First-principles data

Formula & Symmetry & Functional & SiSbTe3–SiSbSe3 mixing energy (R-3 endmembers as reference) [meV per atom] \\
\hline
Si2Sb2Te3Se3 & P1 & optB86b-vdW & 4.495 \\